Computed values

- Fe5IrSi2 (P-4m2): DFT (r2SCAN) tensile modulus 172 GPa
- amorphous Zr53Cu26Al21: DFT (r2SCAN) (remark: a learned potential made the glass; the density missed its lab check) tensile modulus 73.958 GPa, mean coordination by solid-angle shells 12.117, mean bond length by solid-angle shells 2.977 Å
- amorphous W38Mo36B26: DFT (r2SCAN) (remark: a learned potential made the glass) tensile modulus 214.299 GPa
- amorphous W58Ta37Y5: DFT (r2SCAN) (remark: a learned potential made the glass; the density missed its lab check) tensile modulus 135.815 GPa, mean coordination by solid-angle shells 12.713, mean bond length by solid-angle shells 2.986 Å
- amorphous Fe71B19Ti10: DFT (r2SCAN) (remark: a learned potential made the glass; the density missed its lab check) tensile modulus 165.362 GPa, mean coordination by solid-angle shells 12.135, mean bond length by solid-angle shells 2.503 Å
- amorphous Ni65Mg22Mo7Ta6: DFT (r2SCAN) (remark: a learned potential made the glass; the density missed its lab check) tensile modulus 103.713 GPa, mean coordination by solid-angle shells 12.187, mean bond length by solid-angle shells 2.627 Å
- amorphous Ni58Zr35Si7: DFT (r2SCAN) (remark: a learned potential made the glass; the density missed its lab check) tensile modulus 97.979 GPa, mean coordination by solid-angle shells 11.840, mean bond length by solid-angle shells 2.734 Å
- amorphous Zr79Nb21: DFT (r2SCAN) (remark: a learned potential made the glass) tensile modulus 52.862 GPa